Computed values

Calculations on a thin (100)-oriented layer of V4N3 (thickness ≈ 8 Å) with HSE yield a calculated energy band gap of 0.0 eV. With HSE03, we obtain for the (001) surface of HfZrSn (space group P4/nmm) (7.9 Å film) a calculated energy band gap of 0.0 eV. Calculations on the (001) Ta6Mo5Co surface (space group Immm) (13.5 Å thick film) with WC yield a calculated energy band gap of 0.0 eV. With HSE, we obtain for FeCoNiAu3 (space group Pm) a calculated energy band gap of 0.0 eV. With HSE, we obtain for the (110) surface of Pd4CuAl3 (space group P4/mmm) (6.4 Å film) a calculated energy band gap of 0.0 eV. With HSE06+D3(BJ), we obtain for TaV2SnS8 (space group P2/m) a calculated energy band gap of 0.0 eV. With DFT-LDA, we obtain for CdZn2Se3 (space group Cc) a calculated energy band gap of 0.7 eV. With HSE, we obtain for the (11-20) LiBa2CuP2 surface (space group P-6m2) (6.4 Å thick film) a calculated energy band gap of 1.1 eV. With BEEF-vdW, we obtain for a thin (11-20)-oriented layer of KZrTe2 (~8 Å thick, indexed on the ordered crystal's axes, outermost K replaced by Cs) a calculated energy band gap of 0.0 eV. With HSE, we obtain for Zn2SnGeAs4 (space group I-4) a calculated energy band gap of 0.8 eV. Calculations on Hg2Mg3STe4 (space group Cm) with r²SCANh yield a calculated energy band gap of 0.5 eV. With HSE, we obtain for the (100) TiSi surface (space group Cmmm) (12.6 Å thick film) a calculated energy band gap of 0.0 eV. When bulk TiSi (Pnma) is measured, the band gap is 0 eV (metallic, no gap). Calculations on the (10-10) SrThCl6 surface (space group R-3) (5.9 Å thick film) with GGA-PBEsol yield a calculated energy band gap of 4.2 eV. Calculations on the (010) YIr2B2 surface (space group Fddd) (4.6 Å thick film) with HSE yield a calculated energy band gap of 0.0 eV. With r²SCAN-L, we obtain for the (001) YRu4P2 surface (space group P4_2/mnm) (5.6 Å thick film) a calculated energy band gap of 0.0 eV. With r²SCAN+rVV10, we obtain for the (100) surface of CoNi (space group Pnma) (8.5 Å film) a calculated energy band gap of 0.0 eV.